DFT results

formula; space group; theory; magnetization M [μ_B/atom]
Ga3Co8Mn4As; R-3m; r²SCAN; 1.17
Rb2HgHF6; C2/m; r²SCAN; 0.00
TcTlLiCl6; P-31c; r2SCAN+rVV10; 0.00
KCeNpS4; Imma; r2SCAN+rVV10; 0.57